Task: estimate the ωB97X-D3(BJ) result for the gas-phase protolysis Ti(CH3)Cl3 + CH3CH(CH3)OH → Ti(CH3CH(CH3)O)Cl3 + CH4.
Answer: Ti-C distance (reacting bond in the first reactant) 2.01 Å, Ti-C Mayer bond order (reacting bond in the first reactant) 1.20, Hirshfeld charge on the Ti in the first reactant 0.45 e, H-O distance (reacting bond in the second reactant) 0.96 Å and H-O Mayer bond order (reacting bond in the second reactant) 0.98